Q: What does DD-PBE0 on HSE06 geometries give for a pair made of Sc substituting for Hf and Ta substituting for Hf in ferroelectric orthorhombic hafnium dioxide (charge -1, spin 1/2, about C1 symmetry, nucleus: O with 1 Ta at 2.13 Å and 3 Hf at 2.13 to 2.24 Å, 2.13 Å from the atom with the most spin) (remark: the electron may be partly the host's own)?
A: The a_iso(¹⁷O) is 1.08 MHz, the ¹⁷O anisotropic hfi parameter (A∥ − a)/2 is -3.60 MHz, the ¹⁷O quadrupole coupling constant is 0.92 MHz and the Voronoi atomic spin population ρ is 0.041 electrons.